formula & system & method & remark & shortest Ru–Ru nearest-neighbor distance [Å] & separation of the closest Ru–Zr pair [Å] & shortest Zr–Zr nearest-neighbor distance [Å] \\
\hline
amorphous Ru50Zr50 & melt-quenched & GGA-PBEsol & a learned potential made the glass & 2.44 & 2.43 & 2.76 \\